Simulation summary

Ni1 Si1 V1 in F4̄3m
functional: DFT-PBEsol
lowest optical phonon at the zone centre (negative if imaginary): 283.1 cm⁻¹

Ga3 N4 Sb1 in Cm
functional: DFT-PBEsol
lowest optical phonon at the zone centre (negative if imaginary): 76.69 cm⁻¹